Computed values

crystal	space group	system	functional	mean density of states in a window of roughly ±0.4 eV centred on EF [states/eV per atom]
Ti4Al7Ge	P-1	two solute atoms near each other	vdW-DF3-opt1	0.521
Ni5Si3	P63/mcm	V substituting for Ni (8-fold site), 1 in 20	r2SCAN-L	0.394